Simulation summary

Q: What does optB88-vdW//rev-vdW-DF2 give for the reaction HCOOH* + Cl* → HCOO* + HCl* on Mo(321) (remark: not checked against measurements)?
A: The reaction energy (each species adsorbed separately) is 1.32 eV.

Task: estimate the r2SCAN+rVV10 result for the reaction O-H* + SiMe3(NEt2) → O-SiMe3* + HNEt2 (SiMe3(NEt2) = (diethylamino)trimethylsilane) on amorphous HfO₂ with 6.7 OH/nm² (1.19 nm² supercell) (remark: not checked against measurements; one patch of a glass that a learned potential made).
Answer: reaction energy (from the separated reactants to the adsorbed products) -1.36 eV, reaction energy (from the separated reactants to the separated products) -0.78 eV, reaction energy (from the separated reactants to the separated products, with the surface annealed) -0.88 eV and desorption energy of the gaseous product 0.59 eV

Task: estimate the rev-vdW-DF2 result for the reaction CH3F* → CH3* + F* on Si-terminated NbSi2(10-12) (remark: not checked against measurements).
Answer: reaction energy (each species adsorbed separately) -2.25 eV

Task: estimate the r2SCAN+rVV10//rev-vdW-DF2 result for cyclo[CCH(O)CHCHCHCH](ads) + O(ads) → cyclo[CCCH(O)CHCHCH](ads) + OH(ads) on Rh(211) (remark: not checked against measurements; the slab's lower magnetic state isn't used).
Answer: reaction energy (each species adsorbed separately) -0.29 eV

Q: What does rev-vdW-DF2 give for Ti(NH₂)F₃* → TiF₃* + NH₂* on N/Ti-terminated TiN(100) (remark: this method puts whole depositions too far uphill)?
A: The reaction energy (each species adsorbed separately) is 1.79 eV.

Q: What does optB88-vdW//r2SCAN+rVV10 give for the reaction O-H* + Hf(NEtMe)4 → O-Hf(NEtMe)3* + HNEtMe (Hf(NEtMe)4 = tetrakis(ethylmethylamido)hafnium) at a full inhibitor layer of (dimethylamino)trimethylsilane (bound by SiMe3(NMe2) + H* → SiC3H9* + C2H7N; 2.8 per nm²) on amorphous SiO₂ with 4.1 OH/nm² (1.45 nm² supercell) (remark: not checked against measurements; one patch of a glass that a learned potential made; the slab has a lower form)?
A: The reaction energy (from the separated reactants to the adsorbed products) is 0.46 eV.

Q: What does rev-vdW-DF2 give for the elementary step Si₂H₆_ad → 2 SiH₃_ad on Ru(0001) with a Si precoverage of 11.8 × 10¹⁴ atoms/cm² (surface cell area 1.02 nm²) (remark: not checked against measurements; the surface itself rearranges; the layer rearranges into a lower form than its reference; the layer has a lower arrangement that the search missed)?
A: The reaction energy (each species adsorbed separately) is -1.72 eV.

Q: What does r2SCAN+rVV10//rev-vdW-DF2 give for the reaction CH4* → CH3* + H* on Al-terminated θ-CuAl2(001) (remark: not checked against measurements)?
A: The reaction energy (each species adsorbed separately) is 0.29 eV.

Task: estimate the rev-vdW-DF2 result for the reaction NH3* + F* → NH2* + HF* on Si-terminated C49-TiSi2(021) (axes a < c < b) (remark: not checked against measurements).
Answer: reaction energy (each species adsorbed separately) 0.46 eV

Task: estimate the r2SCAN+rVV10//rev-vdW-DF2 result for Mo(NH₃)Cl* → Mo(NH₃)* + Cl* on the Mo/N-terminated β-Mo₂N(001) surface (remark: this method puts whole depositions too far uphill).
Answer: reaction energy (each species adsorbed separately) 0.32 eV

Task: estimate the rev-vdW-DF2//r2SCAN+rVV10 result for the reaction C4H9S* + H2O → BuSH + OH* at a full inhibitor layer of butanethiol (bound by BuSH → C4H9S* + ½ H2; 6.1 per nm²) on clean Cu(111) (1.48 nm² supercell) (remark: r2SCAN+rVV10 missed its lab check on layers' densities and losses).
Answer: reaction energy (from the separated reactants to the adsorbed products) 0.90 eV, reaction energy (from the separated reactants to the separated products) 1.65 eV, reaction energy (from the separated reactants to the separated products, with the surface annealed) 1.42 eV and desorption energy of the gaseous product 0.75 eV

Task: estimate the rev-vdW-DF2 on r2SCAN+rVV10 geometries result for the reaction Si-Si + H2O → Si-OH + H-Si of one molecule with one Si-Si bond in hydrogenated amorphous silicon, with 10% H (modelled as H12Si108) (mean over 3 typical bonds) (remark: the same calculation in r2SCAN+rVV10 missed its lab check on reaction energies; a learned potential made the glass; some cells of the glass have a lower form; many such bonds gave no path).
Answer: reaction energy (from the free gas and the empty glass, negative if favourable) 0.72 eV

Task: estimate the RPBE//rev-vdW-DF2 result for the H-transfer step from adsorbed CHCHCHCHC(C)O to the Ir(211) surface, CHCHCHCHC(C)O* → CCHCHCHC(C)O* + H* (remark: not checked against measurements).
Answer: reaction energy (each species adsorbed separately) -0.04 eV

Q: What does HSE06-D3(BJ)//r2SCAN+rVV10 give for the reaction Mo(cht)(CO)3 → Mo(cht)(CO)2* + CO (Mo(cht)(CO)3 = tricarbonyl(cycloheptatriene)molybdenum) on NH₂/NH-terminated amorphous Si₃N₄ (4.3 NH₂/nm², 4.3 NH/nm²) (1.16 nm² supercell) (remark: not checked against measurements; its edge-sharing tetrahedra may be unusually reactive; one patch of a glass that a learned potential made; the slab has a lower form)?
A: The reaction energy (from the separated reactants to the adsorbed products) is -0.22 eV, the reaction energy (from the separated reactants to the separated products) is -0.03 eV and the desorption energy of the gaseous product is 0.19 eV.

Task: estimate the r2SCAN+rVV10//rev-vdW-DF2 result for the reaction MoI4* + SiCl3* → MoI3* + SiCl3I* on Si-terminated hexagonal MoSi2(10-11) (remark: this method puts whole depositions too far uphill; the surface itself rearranges).
Answer: reaction energy (each species adsorbed separately) 0.49 eV

Q: What does ωB97M-V//r2SCAN+rVV10 give for the reaction Ru(PhEt)(Et-chd) → Ru(PhEt)* + Et-chd (Ru(PhEt)(Et-chd) = (1-ethyl-1,4-cyclohexadiene)(ethylbenzene)ruthenium) on hydroxylated m-ZrO₂(1̄11) with 4.5 bridging OH/nm² (1.33 nm² supercell) (remark: not checked against measurements; a structure isn't fully relaxed)?
A: The reaction energy (from the separated reactants to the adsorbed products) is -0.47 eV, the reaction energy (from the separated reactants to the separated products) is 0.16 eV, the reaction energy (from the separated reactants to the separated products, with the surface annealed) is 0.01 eV and the desorption energy of the gaseous product is 0.64 eV.